| crystal | space group | method | result |
|---|---|---|---|
| Y-Pd-Pt-Ga compound Y2Pd3PtGa4 | P-4m2 | r2SCAN | electrons per atom (filled shells, Ga 4s) 1.1; band centre from the Fermi level (filled shells, Ga 4s) -6.87 eV; electrons per atom (filled shells, Ga 4p) 2.3; band centre from the Fermi level (filled shells, Ga 4p) -3.13 eV |
| GdCl3·6H2O | P2/c | r2SCAN+rVV10 | elastic constant (C11) 50.2 GPa; elastic constant (C12) 23.0 GPa; elastic constant (C13) 22.0 GPa; elastic constant (C22) 39.8 GPa; elastic constant (C23) 12.5 GPa; elastic constant (C33) 44.2 GPa |
| Ir-Pt-Ga compound Ir4PtGa5 | P4/mmm | r2SCAN | width of hyperbolic range 0.00 eV; mean interband ε2 from 800 to 2500 nm 29 |
| La2GeI2 | R-3m | r2SCAN+rVV10 shifted to the HSE06 gap | refractive index at long wavelengths 3.34; electronic permittivity 11.1; refractive index at 589 nm 2.72; birefringence at long wavelengths 0.732; birefringence at 589 nm 0.498; onset of direct absorption at 1 per μm 0.76 eV |